Simulation summary

At the PBE+D3(BJ) level, Sb substituting for Se (next to 3 Mo) in Mo3WS4Se4 (R3m) (1 in 8) shows a substitutional energy of 1.9 eV.

At the PBEsol level, NbPSe(001) surface (Immm) (12.4 Å film) shows a calculated VBM–CBM gap of 0.0 eV.

According to PBE, ScRu (R-3m) has a c-axis resistivity–mean free path product of 6.331 10⁻¹⁶ Ω m².

At the PBE level, SrAlInS4 (Ama2) shows an average bond length from Al to its 4 closest atoms of 2.288 Å.

At the PBE level, MgSnSTe (R3m) (remark: doubtful: it includes the strain energy of another functional's geometry) shows a formation enthalpy of -0.6 eV atom⁻¹.

At the PBEsol level, Ta-site Hf (site 2 of 2) in Ti2NbTa2C5 (R3m) (16.7% Hf) shows a DOS near EF (about ±0.4 eV) of 0.288 states/eV per atom.

At the PBEsol level, a (0001)-oriented film of CoNi2 (about 12 Å thick ({111} on the underlying cubic axes)) shows a work function Φ of 5.0 eV.

At the rev-vdW-DF2 level, a sheet of GeBiSbTe4 (R3m) (1 layer) (remark: doubtful) shows a conduction band minimum below the vacuum level of 5.0 eV.

At the LDA level, W3Mo2(010) surface (Fmmm) (4.4 Å film) (remark: doubtful: it includes the strain energy of another functional's geometry) shows a surface energy γ of 3.5 J/m2.

According to HSE06, SrLi4CTe(11-20) surface (R3m) (4.3 Å film) (remark: doubtful: the cells may differ in a second way, such as a distortion that only some of them made, so their differences needn't come from the stated change) has a calculated smallest valence-to-conduction band gap at the same k-point of 0.859 eV.

At the WC level, NbMo(100) surface (Cmmm) (11.3 Å film) (remark: doubtful: it includes the strain energy of another functional's geometry) shows a surface energy γ of 3.4 J/m2.

At the rSCAN level, Ti substituting for Hf in Hf2CN (R-3m) (12.5% Ti) shows a DOS near EF (about ±0.4 eV) of 0.231 states/eV per atom.

At the r²SCAN level, RuNiSi2 (Pmn2_1) shows a lattice parameter along the a axis of 3.033 Å, a b-axis length of 5.421 Å, a c lattice constant of 6.197 Å, a D_calc of 7.037 g cm⁻³, a mean nearest-neighbour distance of 2.333 Å and a separation of the closest pair of atoms of 2.332 Å.

According to PBE, Nb4TiN5 (I4/mmm) has a cell volume per atom of 11 Å^3/atom.

At the LDA level, D019 Fe3Ge(0001) surface (8.3 Å film) (remark: doubtful: it includes the strain energy of another functional's geometry) shows a surface energy γ of 2.1 J/m2.

At the LDA level, Si-site Al (site 3 of 4) in SnGe2Si2 (Cm) (1 in 12) shows a substitutional energy of -0.1 eV.

Experimentally, bulk SnSe2 (CdI2 type (C6), P-3m1) has a smallest direct gap of 1.62 eV (direct transition, optical absorption). At the LDA level, a sheet of 1T-SnSe2 (P-3m1) (4 layers) shows a calculated smallest valence-to-conduction band gap at the same k-point of 0.736 eV.

When undoped WS2 (2H, P63/mmc) is measured, the band gap is 1.4 eV (bulk, indirect). According to LDA, Sb substituting for S in 2H-WS2 (P63/mmc) (under +2.4% of biaxial strain in the (0001) plane, 1 in 16) has a calculated largest eigenvalue gap in the neighborhood of the Fermi level of 0.481 eV and a calculated occupied-unoccupied gap of 0.000 eV.

According to r2SCAN+rVV10, KSbS2(001) surface (C2/c) (5.9 Å film) has an IP of 5.1 eV.

At the PET-OMat-S (machine-learned potential) level, Ga-site Pb in IGZO (R3m) (1 in 4) shows a substitutional energy of 3.7 eV.

According to PBE, Cd4SeTe3(010) surface (Cm) (11.5 Å film) has a conduction band minimum below the vacuum level of 4.1 eV.

At the PBE level, Pb2CGe(11-20) surface (R3m) (4.0 Å film) shows a conduction band minimum below the vacuum level of 3.9 eV.

According to r²SCAN, W-site Ta in MoW2N3 (R32) (25% Ta) has a DOS near EF (about ±0.4 eV) of 0.491 states/eV per atom.

According to revTPSS, zinc-blende SiGe(110) surface (F-43m) (9.9 Å film, hydrogen-capped) has a conduction band minimum below the vacuum level of 3.5 eV.